Simulation summary

## Sc4Pd2AgGa (space group R-3m), neutral Sc antisite on the Pd site (Sc_Pd), 32-site supercell, all Δμ = 0 relative to the elemental phases
PBEsol results
defect formation energy: 2.2 eV

## LiAg3Cl4 (space group I-42m), (100) slab, film 5.8 angstroms in thickness
HISS+SOC results
ionization potential: 8.5 eV

## CsK2At3 (space group P-3m1), (10-10) slab, film 18.1 angstroms in thickness
HISS results
theoretical smallest direct gap: 3.306 eV

## CsGaBiH (space group P3m1), (11-20) slab, film 6.8 angstroms in thickness
LDA results
remark: doubtful: it includes the strain energy of another functional's geometry
surface energy: 0.4 J/m²

## AuAsTe (space group P-1), (010) surface, 10.7 Å film
rev-vdW-DF2 results
remark: doubtful: it includes the strain energy of another functional's geometry
surface energy: 0.3 J/m²

## CsNaMgO2 (space group C2/c), (110) slab, film 10.0 angstroms in thickness
HSE06 results
electron affinity: 0.7 eV

## Ba3Zn4Ge2 (space group C2/m), neutral Ba vacancy (V_Ba) (site 2 of 2), 27-site supercell, all Δμ = 0 relative to the elemental phases
PET-OMAD-S (machine-learned potential) results
defect formation energy: 2.6 eV

## Ti2FeIr2PdZnGa (space group I212121)
r2SCAN results
volume: 14 Å³ per atom

## triclinic hilgardite (Ca2H2B5O10Cl) (space group P1), neutral O vacancy (V_O) (site 5 of 10), 40-atom supercell
RS-DDH results
theoretical widest gap near the Fermi level: 7.187 eV
theoretical gap between filled and empty levels: 7.187 eV

## montroydite (mercury(II) oxide) (space group Pnma), Co replacing Hg (Co_Hg), site fraction 1/16
r2SCAN+rVV10 results
lattice constant a: 6.653 Å
lattice constant b: 5.390 Å
lattice constant c: 3.488 Å
mean distance from the doped site to its 2 nearest neighbours: 1.886 Å
change in volume per atom: -2.460 %

## InGa3P2As2 (space group Cm), (010) surface, 6.0 Å film
BLYP+D3 results
theoretical smallest direct gap: 0.793 eV

## NaO2Cl (space group C2/c), (010) slab, film 12.9 angstroms in thickness
HISS results
ionization potential: 6.0 eV